Computed values

r2SCAN predicts that Cd$_2$O(OH)$_2$ (space group P$\bar{3}$m1, No. 164) has a r2SCAN-calculated ε$_{inf}$ of 3.96.

r2SCAN gives CaCd$_7$Te$_8$ (space group F$\bar{4}$3m, No. 216) a r2SCAN-calculated ε$_{inf}$ of 6.96.

r2SCAN gives MgHg$_2$Te$_3$ (space group Cc, No. 9) a r2SCAN-calculated ε$_{inf}$ of 9.27.

r2SCAN gives Ba2LaNbO6 (space group C2/m) a r2SCAN-calculated ε$_{inf}$ of 4.49.